{"compound": "Cu₆Ba₂P₃", "space_group": "P6̄2m", "system": "substitutional La impurity at the Ba site (La_Ba), substituted fraction x = 1/6", "method": "r2SCAN meta-GGA", "energy of substitution [eV]": -0.16}